Computed values

MACE-MPA-0+D3(BJ) (machine-learned potential) gives ordered In0.75Al0.25As0.5Sb0.5 (space group P3m1) a bulk modulus of 49 GPa. PBEsol predicts that CuGeLu (space group P6_3mc) has a bulk modulus of 107 GPa. PBEsol gives ordered PtI0.5Br1.5 (space group P1) a bulk modulus of 11 GPa. rVV10 predicts that Hf2PtTe6 (space group P-3m1) has a bulk modulus of 35 GPa. PET-MAD-S 1.6 (machine-learned potential) gives CuRuTa (space group I4mm) a bulk modulus of 198 GPa. HSE06 predicts that CdInIr2 (space group P4/mmm) has a bulk modulus of 189 GPa. PBEsol predicts that Pb3S4Sr (space group Cmmm) has a bulk modulus of 58 GPa. PBEsol+D3(BJ) predicts that CsNa2P (space group Pmmn) has a bulk modulus of 20 GPa. PET-OMat-S (machine-learned potential) gives Sr2MgBi2 (space group Cmc21) a bulk modulus of 26 GPa. PET-OMat-S (machine-learned potential) gives GaMoZn2 (space group P4/mmm) a bulk modulus of 123 GPa. PBEsol predicts that AuBaPd2 (space group R-3m) has a bulk modulus of 61 GPa. HSE06 predicts that CN2Nb6 (space group P-31m) has a bulk modulus of 280 GPa. PET-OMat-S (machine-learned potential) predicts that C4MoSi2V (space group P3m1) has a bulk modulus of 202 GPa. PBEsol gives S7Si2Y2 (space group C2/m) a bulk modulus of 51 GPa. PET-OMat-S (machine-learned potential) predicts that CuMoPt2 (space group Pmmm) has a bulk modulus of 219 GPa. PET-OMAD-S (machine-learned potential) predicts that CaMg3Se4 (space group Pm-3m) has a bulk modulus of 62 GPa. PBEsol gives AsClI2Zn3 (space group Pm) a bulk modulus of 30 GPa. HSE06 gives BaCuIn5 (space group P4/mmm) a bulk modulus of 40 GPa. SevenNet-0 (machine-learned potential) gives MoTa5 (space group P-3m1) a bulk modulus of 204 GPa. HISS predicts that Rh2TaZn (space group P4/mmm) has a bulk modulus of 189 GPa. PBEsol gives GeSi2C2Sn (space group I-4m2) a bulk modulus of 126 GPa. HSEsol gives NiPbO3 (space group R-3) a bulk modulus of 30 GPa. PET-OMat-S (machine-learned potential) predicts that Au2CaSrZn (space group Imm2) has a bulk modulus of 48 GPa. PET-OMAD-S (machine-learned potential) predicts that ordered ZnGeP1.5Sb0.5 (space group C2) has a bulk modulus of 71 GPa.